TiGeO₄ (space group P4̄2₁m, #113); PBEsol; ΔE_f -2.39 eV atom⁻¹
Hf2PdAg3 (space group P4mm); r2SCAN+D3(BJ)+SOC; ΔE_f -0.25 eV atom⁻¹